Task: estimate the result of a mean-field microkinetic model on rev-vdW-DF2 (worse than guessing on published processes) for thermal ALD of Mo5Si3 on Si-terminated Mo5Si3(110) from Mo((CH3)3CN)2(N(CH3)2)2, then SiH4, then H2 (doses: 10 Pa for 2 s then 100 Pa for 10 s then 100 Pa for 10 s, with 5 s purges) (remark: this model missed its lab check; growth from the precursor alone may be false; the model has no sink for the precursor's carbon, so any that stays limits growth; saturation is unsure, as dense layers rebuild the surface; no growth of Mo5Si3, with solid Si3N4 favoured; that may be false, as this functional puts deposition too far uphill; not yet steady).
Answer: net Mo growth per cycle (300 °C) 0.00 atoms/nm² and net Si growth per cycle (300 °C) 0.00 atoms/nm²